Calculated properties

## intermetallic TiNbMnRu in P4mm
DFT-r2SCAN results
cell volume per atom: 14.4 Å³ per atom